DFT results

| compound | system | functional | remark | ¹⁷O NMR quadrupolar coupling parameter C_Q [MHz] |
|---|---|---|---|---|
| amorphous mixed oxide of indium, gallium and zinc in the atomic proportions 1:4:1 | O atom (bonded to 2 Ga and 1 Zn; 3.07 Å from the defect) at an O vacancy (charge 0; the missing O was bonded to 3 Ga; nearest metals Ga at 2.2 Å, Ga at 2.3 Å, Ga at 2.3 Å, Zn at 2.8 Å and Ga at 3.1 Å) | HSE06 on r2SCAN geometries | such values missed their lab check; a learned potential made the glass; includes a lasting rearrangement of the glass | 5.17 |
| amorphous In-Ga-Zn oxide (In:Ga:Zn = 1:2:1) | O atom (bonded to 2 In and 1 Ga; 3.56 Å from the defect) at interstitial H (charge +1; as a hydroxyl; nearest metals Ga at 2.4 Å, Ga at 2.4 Å, Zn at 2.6 Å, Zn at 2.7 Å and In at 2.8 Å) | HSE06 on r2SCAN geometries | such values missed their lab check; a learned potential made the glass | 5.36 |